| crystal | symmetry | case | method | result |
|---|---|---|---|---|
| trigonal Co₂IrZr₃ | No. 164 | - | GGA-PBEsol | density of states N(E) averaged over approximately EF ± 0.4 eV 0.971 states/eV per atom; spin polarisation in the vicinity of the Fermi level -4.70 %; maximum spin magnetic moment on a single atom 1.049 μB |
| NaLuRhSb | P-43m | - | mBEEF | density of states N(E) averaged over approximately EF ± 0.4 eV 0.344 states/eV per atom |
| W2V2S5Te3 | Pm | -2.25% biaxial strain in the (100) plane | DFT-LDA | density of states N(E) averaged over approximately EF ± 0.4 eV 0.555 states/eV per atom |
| Ti3TaCo4Si4 | Pmm2 | on the lattice of Ti3TaCo4Al4 | HISS | density of states N(E) averaged over approximately EF ± 0.4 eV 0.316 states/eV per atom; spin polarisation in the vicinity of the Fermi level -6.26 %; maximum spin magnetic moment on a single atom 1.953 μB |
| TaCu6Al5 | Cmmm | - | SG4 | density of states N(E) averaged over approximately EF ± 0.4 eV 0.393 states/eV per atom |
| monoclinic La₃GeS₂ | No. 15 | - | vdW-DF3-opt2 | density of states N(E) averaged over approximately EF ± 0.4 eV 0.365 states/eV per atom |
| cubic Ru₄LaSb₁₂ | No. 204 | - | r²SCAN | density of states N(E) averaged over approximately EF ± 0.4 eV 0.502 states/eV per atom |
| orthorhombic ordered Zr₀.₅Ti₂.₅S₄ | No. 65 | +3% strain applied along the [001] axis | optB88-vdW | density of states N(E) averaged over approximately EF ± 0.4 eV 0.772 states/eV per atom |